Calculations on an O atom (bonded to 3 In and 1 Ga; to 2 In and 1 Ga without the defect; 3.98 Å from the defect) at an O vacancy (charge +2; the missing O was bonded to 1 Ga and 2 Zn; nearest metals Zn at 2.2 Å, Ga at 2.5 Å, Zn at 2.8 Å, Ga at 3.1 Å and Ga at 3.5 Å) in InGaZnO4 (amorphous) with r2SCAN (remark: such values missed their lab check; a learned potential made the glass) yield a quadrupole coupling C_Q of ¹⁷O of 2.44 MHz and a field-gradient asymmetry η of 0.13.